DFT results

Crystal & System & Method & Remark & out-of-plane polar shift between the cation and anion sublattices at cation layer 1 [Å] & out-of-plane polar shift between the cation and anion sublattices at cation layer 2 [Å] & out-of-plane polar shift between the cation and anion sublattices at cation layer 3 [Å] & out-of-plane polar shift between the cation and anion sublattices at cation layer 4 [Å] & out-of-plane polar shift between the cation and anion sublattices at cation layer 5 [Å] & out-of-plane polar shift between the cation and anion sublattices at cation layer 6 [Å] \\
\hline
shorted parallel-plate capacitor made of (0001)-oriented WZ Al$_{0.67}$Sc$_{0.33}$N and (111)-oriented, titanium-terminated TiN electrodes & 8 cation planes thick, ordered alloy with zigzag chains of the rarer cation, rock-salt TiN strained to fit the film, abrupt single-domain model, with Ta in place of the metal of the electrode's first plane at its top interface, polarized toward the top interface, planes counted from the interface that the polarization points away from & r2SCAN+rVV10 & not checked against measurements; the electrode is strained by up to 5.6% & 0.63 & 0.52 & 0.53 & 0.53 & 0.53 & 0.53 \\